trigonal ordered SnS0.5Se1.5 (P-3m1) ((0001) in-plane biaxial strain of +1%, no out-of-plane cell relaxation) was studied in PBE+D3, where its effective mass of electrons equals 0.33 m0.
tetragonal LiBSiO4 (I-4) (lattice fixed to that of LiBGeO4) was studied in r2SCAN, where its effective mass of electrons equals 0.55 m0.